First-principles data

| Compound | Space group | Method | Absolute value of the nuclear quadrupole coupling constant of zirconium [MHz] | Highest pure quadrupole resonance frequency of zirconium [MHz] | Iodine electric field gradient (Vzz) [×10²¹ V/m²] | Asymmetry parameter of the electric field gradient at I | Absolute value of the nuclear quadrupole coupling constant of iodine [MHz] | Highest pure quadrupole resonance frequency of iodine [MHz] |
|---|---|---|---|---|---|---|---|---|
| rhombohedral Na2ZrI6 | R-3, no. 148 | r2SCAN+rVV10 | 3.28 | 0.984 | 20.3 | 0.03 | 338 | 101 |